amorphous Ta₂O₅ (4.7 OH/nm²) after the reaction Mo(CO)₆ → Mo(CO)₅* + CO, reaction Mo(CO)5* + H2 → Mo(CO)5(H2) (which leaves the surface), 1.27 nm² cell, gas at 10 Pa | transition-state theory on rev-vdW-DF2//r²SCAN+rVV10 (remark: not checked against measurements; one patch of a glass that a learned potential made; the slab has a lower form) | Arrhenius activation energy of the surface reaction starting from the adsorbed state at 250 °C: 0.71 eV | log10 of the surface reaction rate constant relative to the adsorbed state, k in s⁻¹, T = 250 °C: 5.9 | log k_b (base 10, backward reaction, s⁻¹) at 250 °C: 9.9 | log10 of the probability of reaction per gas-surface collision at 250 °C: -6.7
clean W(110), reaction Mo(cht)(CO)3 → C10H7MoO3* + H* (by C-H scission; Mo(cht)(CO)3 = tricarbonyl(cycloheptatriene)molybdenum) at a full inhibitor layer of (dimethylamino)trimethylsilane (bound by SiMe3(NMe2) → SiC5H14N* + ½ H2; 2.0 per nm²), 1.48 nm² cell, gas at 10 Pa | transition-state theory on r²SCAN+rVV10 (remark: not checked against measurements; the inhibitors move aside, over an unknown barrier; with estimated vibrations) | Arrhenius activation energy of the surface reaction starting from the adsorbed state at 250 °C: 1.07 eV | log₁₀ of the Arrhenius prefactor for the surface reaction starting from the adsorbed state, in s⁻¹, at 250 °C: 9.4 | log10 of the surface reaction rate constant relative to the adsorbed state, k in s⁻¹, T = 250 °C: -0.9 | log k_b (base 10, backward reaction, s⁻¹) at 250 °C: 3.7 | log10 of the probability of reaction per gas-surface collision at 250 °C: -13.7
bare Cu(111), reaction [C2H5S]* + Hf(NMe2)4 → NMe2* + [C2H5S]Hf(NMe2)3 (Hf(NMe2)4 = tetrakis(dimethylamido)hafnium) at a full inhibitor layer of ethanethiol (bound by EtSH → C2H5S* + ½ H2; 6.1 per nm²), 1.48 nm² cell, gas at 10 Pa | transition-state theory on optB88-vdW//r²SCAN+rVV10 (remark: not checked against measurements; a higher saddle may lie on the way; a surface atom is drawn up, over an unknown barrier; an inhibitor lifts off the surface, over an unknown barrier; from a constrained structure, not a true saddle; includes a rearrangement of the surface; the top may be a constrained point on the way into the layer; with estimated vibrations) | Arrhenius activation energy of the surface reaction starting from the adsorbed state at 250 °C: 2.41 eV | log10 of the surface reaction rate constant relative to the adsorbed state, k in s⁻¹, T = 250 °C: -13.3 | log k_b (base 10, backward reaction, s⁻¹) at 250 °C: 5.8 | log10 of the probability of reaction per gas-surface collision at 250 °C: -26.8
amorphous SiO₂ film surface with an areal OH density of 4.1/nm², reaction O-H* + Ti(NMe2)4 → O-Ti(NMe2)3* + HNMe2 (Ti(NMe2)4 = tetrakis(dimethylamido)titanium) at a full inhibitor layer of bis(dimethylamino)dimethylsilane (bound by SiMe2(NMe2)2 + H* → SiC4H12N* + C2H7N; 2.1 per nm²), 1.45 nm² cell, gas at 10 Pa | transition-state theory on ωB97M-V//r²SCAN+rVV10 (remark: not checked against measurements; an unconfirmed saddle; one patch of a glass that a learned potential made; the slab has a lower form; with estimated vibrations) | Arrhenius activation energy of the surface reaction starting from the adsorbed state at 250 °C: 0.43 eV | log10 of the surface reaction rate constant relative to the adsorbed state, k in s⁻¹, T = 250 °C: 7.1 | log k_b (base 10, backward reaction, s⁻¹) at 250 °C: 8.6 | log10 of the probability of reaction per gas-surface collision at 250 °C: -5.2
clean TiN(100) surface, reaction MoO2Cl2 → MoO2Cl* + Cl* at a full inhibitor layer of hexamethyldisilazane (bound by SiMe3(NHSiMe3) → Si2C6H18N* + ½ H2; 1.7 per nm²), less one molecule per cell,, 1.78 nm² cell, gas at 10 Pa | transition-state theory on rev-vdW-DF2//r²SCAN+rVV10 (remark: not checked against measurements; its electronic state is in doubt; with estimated vibrations) | Arrhenius activation energy of the surface reaction starting from the adsorbed state at 400 °C: 0.84 eV | log10 of the surface reaction rate constant relative to the adsorbed state, k in s⁻¹, T = 400 °C: 6.9 | log k_b (base 10, backward reaction, s⁻¹) at 400 °C: 9.8 | log10 of the forward turnover frequency in s⁻¹ at 400 °C, neglecting the reverse reaction: 4.2
hydroxylated monoclinic ZrO2(-111), with 4.5 bridging OH per nm², reaction O-H* + Ru(EtCp)2 → O-Ru(EtCp)* + EtCpH (Ru(EtCp)2 = bis(ethylcyclopentadienyl)ruthenium) at a full inhibitor layer of trimethoxy(propyl)silane (bound by Si(nPr)(OMe)3 + H* → SiC5H13O2* + CH4O; 2.3 per nm²), less one molecule per cell,, 1.33 nm² cell, gas at 10 Pa | transition-state theory on ωB97M-V//r²SCAN+rVV10 (remark: not checked against measurements; with estimated vibrations) | Arrhenius activation energy of the surface reaction starting from the adsorbed state at 250 °C: 3.29 eV | log10 of the surface reaction rate constant relative to the adsorbed state, k in s⁻¹, T = 250 °C: -19.2 | log k_b (base 10, backward reaction, s⁻¹) at 250 °C: 8.2 | log10 of the probability of reaction per gas-surface collision at 250 °C: -25.1
amorphous Al2O3 with 7.2 OH per nm², reaction O-H* + Hf(MeCp)2Me2 → O-Hf(MeCp)2Me* + CH4 (Hf(MeCp)2Me2 = dimethylbis(methylcyclopentadienyl)hafnium), 2.22 nm² cell, gas at 10 Pa | transition-state theory on rev-vdW-DF2//r²SCAN+rVV10 (remark: this method missed its lab check on sticking probabilities; includes a surface proton's move; one patch of a glass that a learned potential made; the slab has a lower form) | Arrhenius activation energy of the surface reaction starting from the adsorbed state at 250 °C: 0.22 eV | log10 of the surface reaction rate constant relative to the adsorbed state, k in s⁻¹, T = 250 °C: 8.9
amorphous HfO₂ film surface with an areal OH density of 6.7/nm², reaction PH3 → PH2* + H* (with the H going to the surface's O), 1.19 nm² cell, gas at 10 Pa | transition-state theory on optB88-vdW//r²SCAN+rVV10 (remark: r2SCAN+rVV10 missed its lab check on sticking probabilities; one patch of a glass that a learned potential made; other bonds change too) | Arrhenius activation energy of the surface reaction starting from the adsorbed state at 250 °C: 0.89 eV | log10 of the surface reaction rate constant relative to the adsorbed state, k in s⁻¹, T = 250 °C: 3.0 | log k_b (base 10, backward reaction, s⁻¹) at 250 °C: 11.6 | log10 of the forward turnover frequency in s⁻¹ at 250 °C, neglecting the reverse reaction: -2.6
clean Ru(0001), reaction TiCl4 → TiCl3* + Cl* at a full inhibitor layer of (dimethylamino)trimethylsilane (bound by SiMe3(NMe2) → SiC5H14N* + ½ H2; 1.9 per nm²), less one molecule per cell,, 1.57 nm² cell, gas at 10 Pa | transition-state theory on optB88-vdW//r²SCAN+rVV10 (remark: not checked against measurements; an unconfirmed saddle; with estimated vibrations) | Arrhenius activation energy of the surface reaction starting from the adsorbed state at 250 °C: 0.48 eV | log10 of the surface reaction rate constant relative to the adsorbed state, k in s⁻¹, T = 250 °C: 8.5 | log k_b (base 10, backward reaction, s⁻¹) at 250 °C: 11.4 | log10 of the forward turnover frequency in s⁻¹ at 250 °C, neglecting the reverse reaction: 4.2
a-Si₃N₄ slab terminated by NH₂ (4.3 nm⁻²) and NH (4.3 nm⁻²), reaction N-H* + Hf(NMe2)4 → N-Hf(NMe2)3* + HNMe2 (Hf(NMe2)4 = tetrakis(dimethylamido)hafnium) at a full inhibitor layer of butanoic acid (bound by nPrCOOH + NH2* → C4H7O2* + NH3; 4.3 per nm²), less one molecule per cell,, 1.16 nm² cell, gas at 10 Pa | transition-state theory on optB88-vdW//r²SCAN+rVV10 (remark: not checked against measurements; an unconfirmed saddle; its edge-sharing tetrahedra may be unusually reactive; one patch of a glass that a learned potential made; the slab has a lower form; with estimated vibrations) | Arrhenius activation energy of the surface reaction starting from the adsorbed state at 250 °C: 2.00 eV | log10 of the surface reaction rate constant relative to the adsorbed state, k in s⁻¹, T = 250 °C: -10.7 | log k_b (base 10, backward reaction, s⁻¹) at 250 °C: 13.0 | log10 of the probability of reaction per gas-surface collision at 250 °C: -21.5
clean Mo(110), reaction [C4H9O3P]H* + MoCl5 → [C4H9O3P]MoCl4* + HCl at a full inhibitor layer of butylphosphonic acid (bound by BuPO3H2 → PC4H10O3* + ½ H2; 5.9 per nm²), 1.54 nm² cell, gas at 10 Pa | transition-state theory on rev-vdW-DF2//r²SCAN+rVV10 (remark: not checked against measurements; each molecule is taken to wait as the bound ion; from a constrained structure, not a true saddle; the adsorbed precursor is ionized, so this holds only at about one per cell; with estimated vibrations) | Arrhenius activation energy of the surface reaction starting from the adsorbed state at 400 °C: 5.03 eV | log10 of the surface reaction rate constant relative to the adsorbed state, k in s⁻¹, T = 400 °C: -25.7